Computed values

formula & case & theory & remark & ¹¹⁵In NQCC (C_Q) [MHz] \\
\hline
amorphous InGaZnO4 of low density (4.75 g/cm³) & In atom (bonded to 5 O at 2.06 to 2.22 Å), defect-free, quenched sample 3 & HSE06 on r²SCAN geometries & such values missed their lab check, which had only other elements; a learned potential made the glass & 199 \\